r2SCAN+rVV10 run on InC2 in P-3m1 finished: total magnetic moment per atom = 0.00 μB/atom
DFT-r2SCAN run on Mn3FeGe3 in Cmcm finished: total magnetic moment per atom = 1.06 μB/atom
DFT-r2SCAN run on orthorhombic rhenium technetium osmium germanide Re4Tc4OsGe in No. 38 finished: total magnetic moment per atom = 0.00 μB/atom
r2SCAN+rVV10 run on IrSF in P42mc finished: total magnetic moment per atom = 0.00 μB/atom
r2SCAN+U+rVV10 run on orthorhombic MnFe6In4GaO18 in No. 58 (remark: the magnetic order is undecided) finished: total magnetic moment per atom = 0.00 μB/atom
DFT-r2SCAN run on Co2Ru5 in R-3m (remark: the magnetic order is undecided) finished: total magnetic moment per atom = 0.51 μB/atom
DFT-r2SCAN run on WB4 in P63/mmc finished: total magnetic moment per atom = 0.00 μB/atom
DFT-r2SCAN run on triclinic intermetallic LaVAl2 in No. 2 finished: total magnetic moment per atom = 0.00 μB/atom
DFT-r2SCAN run on cubic barium lanthanum oxide BaLa3O3 in No. 221 (remark: the magnetic order is undecided) finished: total magnetic moment per atom = 0.15 μB/atom
r2SCAN+rVV10 run on orthorhombic La2SiN2S2 in No. 20 (remark: the magnetic order is undecided) finished: total magnetic moment per atom = 0.03 μB/atom
DFT-r2SCAN run on trigonal strontium zinc nitride SrZn2N2 in No. 164 finished: total magnetic moment per atom = 0.00 μB/atom
DFT-HSE06 run on tetragonal lanthanum silver oxide La2AgO4 in No. 139 finished: total magnetic moment per atom = 0.02 μB/atom
r2SCAN+rVV10 run on monoclinic palladium gallium selenide PdGa2Se4 in No. 12 finished: total magnetic moment per atom = 0.00 μB/atom
DFT-r2SCAN run on cubic intermetallic ZrTcZn4 in No. 216 finished: total magnetic moment per atom = 0.00 μB/atom
DFT-r2SCAN run on cubic rubidium barium iodide Rb6BaI8 in No. 225 finished: total magnetic moment per atom = 0.00 μB/atom
r2SCAN+rVV10 run on rhombohedral lead zinc sulfide Pb3Zn2S4 in No. 166 finished: total magnetic moment per atom = 0.00 μB/atom
r2SCAN+rVV10 run on TiV2Se3 in P63/mmc finished: total magnetic moment per atom = 0.00 μB/atom
r2SCAN+U run on Sr4Co3RuO12 in P2/m finished: total magnetic moment per atom = 0.00 μB/atom
r2SCAN+rVV10 run on orthorhombic titanium ruthenium oxide TiRu2O7 in No. 62 finished: total magnetic moment per atom = 0.00 μB/atom
r2SCAN+rVV10 run on orthorhombic intermetallic PdAuIn2 in No. 63 finished: total magnetic moment per atom = 0.00 μB/atom
DFT-r2SCAN run on Si2O3 in R-3c finished: total magnetic moment per atom = 0.00 μB/atom
DFT-r2SCAN run on TaNbO4 in I41md finished: total magnetic moment per atom = 0.00 μB/atom
DFT-r2SCAN run on antiperovskite Co3ZnC finished: total magnetic moment per atom = 0.00 μB/atom
r2SCAN+rVV10 run on triclinic FePdSnGeS4 in No. 2 finished: total magnetic moment per atom = 0.00 μB/atom
DFT-r2SCAN run on Mn2TiAl in Fm-3m finished: total magnetic moment per atom = 1.07 μB/atom
r2SCAN+rVV10 run on rhombohedral strontium tin germanide SrSnGe3 in No. 166 finished: total magnetic moment per atom = 0.00 μB/atom
DFT-r2SCAN run on tetragonal calcium ruthenium oxide Ca2RuO5 in No. 139 finished: total magnetic moment per atom = 0.00 μB/atom
r2SCAN+rVV10 run on trigonal thallium gold selenide TlAu3Se2 in No. 164 finished: total magnetic moment per atom = 0.00 μB/atom
DFT-r2SCAN run on Y5B in Pmmn (remark: the magnetic order is undecided) finished: total magnetic moment per atom = 0.44 μB/atom
DFT-r2SCAN run on V3Ni2N in P4132 (remark: the magnetic order is undecided) finished: total magnetic moment per atom = 0.00 μB/atom
r2SCAN+rVV10 run on orthorhombic lead sulfide Pb2S in No. 59 finished: total magnetic moment per atom = 0.00 μB/atom
r2SCAN+rVV10 run on rhombohedral intermetallic NiAuSn2Bi4 in No. 166 finished: total magnetic moment per atom = 0.00 μB/atom